DFT results

Calculations on the reaction Zr(N(CH3)2)4(g) + 7 AlH3(N(CH3)3)(g) → ZrAl3(s) + 4 AlH2(N(CH3)2)(g) + 7 N(CH3)3(g) + 13/2 H2(g) with RPBE//rev-vdW-DF2 (remark: this method missed its lab check, putting depositions too far uphill) yield an E_elec(products) − E_elec(reactants) of 0.08 eV, a Gibbs reaction energy at 200 °C, all gases at 1 bar each of -6.06 eV, a Gibbs reaction energy at 300 °C, all gases at 1 bar each of -7.22 eV and a Gibbs reaction energy at 400 °C, all gases at 1 bar each of -8.40 eV.
Calculations on the reaction Al(C2H5)3(g) + NiCp(NO)(g) → NiAl(s) + 5 C2H4(g) + CO(g) + 1/2 N2(g) with rev-vdW-DF2 (remark: this method missed its lab check, putting depositions too far uphill) yield an E_elec(products) − E_elec(reactants) of 0.45 eV, a Gibbs reaction energy at 200 °C, all gases at 1 bar each of -3.01 eV, a Gibbs reaction energy at 300 °C, all gases at 1 bar each of -3.67 eV and a Gibbs reaction energy at 400 °C, all gases at 1 bar each of -4.31 eV.
Calculations on the reaction Hf(N(CH3)2)3Cp(g) + 2 SiH4(g) → HfSi2(s) + 4 C2H4(g) + 3 HCN(g) + 6 H2(g) with RPBE//rev-vdW-DF2 (remark: this method missed its lab check, putting depositions too far uphill) yield an E_elec(products) − E_elec(reactants) of 6.32 eV, a Gibbs reaction energy at 200 °C, all gases at 1 bar each of -1.37 eV, a Gibbs reaction energy at 300 °C, all gases at 1 bar each of -2.76 eV and a Gibbs reaction energy at 400 °C, all gases at 1 bar each of -4.16 eV.
Calculations on the reaction TiCpCl3(g) + SiCl4(g) + 4 H2(g) → TiSi(s) + CpH(g) + 7 HCl(g) with r2SCAN+rVV10//rev-vdW-DF2 (remark: this method missed its lab check, putting depositions too far uphill) yield an E_elec(products) − E_elec(reactants) of 6.69 eV, a Gibbs reaction energy at 200 °C, all gases at 1 bar each of 5.17 eV, a Gibbs reaction energy at 300 °C, all gases at 1 bar each of 4.85 eV and a Gibbs reaction energy at 400 °C, all gases at 1 bar each of 4.53 eV.